Computed values

At the PBEsol level, Nb at the Σ5 (001) twist grain boundary in fcc Rh (one solute atom per 0.72 nm²) (remark: the same calculation in r2SCAN missed its lab check) shows a segregation energy at the most stable site, relative to a substitutional site in bulk Rh (negative = favorable segregation) of -0.20 eV.